PET-OMat-S (machine-learned potential) gives monoclinic CsRb2I3Br6 [No. 12] a transverse sound velocity v_t of the polycrystalline aggregate of 0.846 km/s and a Debye temperature (elastic) of 81.24 K.
PET-MAD-S 1.6 (machine-learned potential) gives monoclinic PbCd3Se2S2 [No. 8] a transverse sound velocity v_t of the polycrystalline aggregate of 1.464 km/s and a Debye temperature (elastic) of 161.4 K.
PET-OMat-S (machine-learned potential) gives orthorhombic BaVNiAsP [No. 20] a transverse sound velocity v_t of the polycrystalline aggregate of 2.334 km/s and a Debye temperature (elastic) of 283.4 K.
PBEsol predicts that monoclinic CsRbH2Br2Cl2 [No. 5] has a transverse sound velocity v_t of the polycrystalline aggregate of 1.308 km/s and a Debye temperature (elastic) of 140.2 K.
MACE-MPA-0 (machine-learned potential) gives monoclinic Mo4AsP3 [No. 6] a transverse sound velocity v_t of the polycrystalline aggregate of 3.922 km/s and a Debye temperature (elastic) of 528.2 K.
PBEsol predicts that tetragonal V4FeGe3 [No. 140] has a transverse sound velocity v_t of the polycrystalline aggregate of 3.729 km/s and a Debye temperature (elastic) of 524.4 K.
PET-OMAD-S (machine-learned potential) predicts that monoclinic Sr6Se2Te3S [No. 8] has a transverse sound velocity v_t of the polycrystalline aggregate of 2.293 km/s and a Debye temperature (elastic) of 237.9 K.
MACE-MPA-0 (machine-learned potential) predicts that orthorhombic VCr7Fe [No. 42] has a transverse sound velocity v_t of the polycrystalline aggregate of 3.935 km/s and a Debye temperature (elastic) of 571.6 K.